At the PET-OMat-S (machine-learned potential) level, Fe3TlS3 (space group P63/m) shows a softest optical mode frequency at q = 0 (negative if unstable) of 22.45 1/cm.
According to LAK, monoclinic AlNbO$_{4}$ (under uniaxial strain of +2.4% in the [100] direction) has a calculated min. direct gap of 4.285 eV.
According to DFT-PBE, La2Ag4MgCd (space group P4/mmm) has a cell parameter a of 5.134 Å, a c-axis length of 7.277 Å, a ρ of 7.324 g/cm³ and an average nearest-neighbor distance ⟨d$_{NN}$⟩ of 3.136 Å.
According to PBE+D3(BJ), Bi$_{2}$As$_{4}$SeTe$_{8}$ (space group No. 8) (remark: doubtful: the gap is so narrow that the bands may be inverted) has a hole effective mass (harmonic mean over directions) of 0.104 m_0.
At the DFT-r2SCAN level, CuRh$_{2}$Se$_{4}$ (space group No. 227) (under 10 GPa pressure) shows an atomic volume of 18.0 Å³ per atom.
According to DFT-PBE, HfFeGe$_{2}$ (space group No. 71) has a magnetization M of 0.27 μ_B/atom.
According to DFT-PBE, anti-K2NiF4-type Ca$_{4}$Bi$_{2}$O (under uniaxial strain of +3% in the [001] direction) has a calculated bandgap of 0.81 eV.
At the AM05 level, Al$_{3}$As$_{2}$Sb (space group No. 119) (under uniaxial strain of -0.75% in the [001] direction) shows an atomic volume of 25.0 Å³ per atom.
According to DFT-PBEsol, MnZnS2 (space group Cm) (+1% biaxial strain in the (001) plane, other dimensions held) has a magnetization M of 0.00 μ_B/atom.
According to PET-OMat-S (machine-learned potential), WO$_{2}$Te (space group No. 123) has a B$_{0}$ of 93 GPa.
At the DFT-PBE level, NiFe (space group C2/m) (-1.6% uniaxial strain along [001]) shows a density of states N(E) averaged over approximately E$_{F}$ ± 0.2 eV of 0.862 states/eV per atom, a mean Fermi speed of 3.013 10⁵ m/s, a spin polarization ratio near the Fermi energy of -62.77 %, a maximum site-projected spin moment of 2.623 Bohr magnetons, an E(ε) − E(0) of 2.275 meV atom⁻¹ and a uniaxial stress (tension positive) of -3.911 GPa. When unstrained Fe0.5Ni0.5 (alloy, Fm-3m) is measured, the ordered moment is 2.6 μB (for Fe, neutron diffraction and magnetometry).
At the DFT-PBEsol level, In$_{2}$GaBi$_{3}$ (space group No. 21) shows a cell parameter a of 6.846 Å, a unit cell dimension b of 20.58 Å, a c-axis length of 4.771 Å, a ρ of 9.154 g/cm³, an average nearest-neighbor distance ⟨d$_{NN}$⟩ of 3.048 Å and a minimum first-shell coordination distance d$_{min}$ of In of 3.054 Å.